DFT results

Calculations on Be (P6<sub>3</sub>/mmc) (sheared along [-12-10] on (10-10), cell otherwise free to relax) with r²SCAN yield a shortest Be–Be bond length at peak stress among bonds present in the unstrained crystal of 2.18 Å and a longest Be–Be bond length at peak stress (bonds as defined in the unstrained crystal) of 2.46 Å.